{"compound": "Cu3 Sn1", "space_group": "P6_3/mmc", "system": "+1% biaxial strain in the (0001) plane", "method": "HSE06 hybrid DFT", "theoretical band gap [eV]": 0.00, "experiment": "unstrained Cu3 Sn1 (phase not stated): band gap 0 eV (a metal, no gap)"}
{"compound": "Al1 N2 Y1", "space_group": "P3m1", "system": "+1.5% uniaxial strain along [1-100]", "method": "DD-RSH-CAM", "theoretical band gap [eV]": 3.12}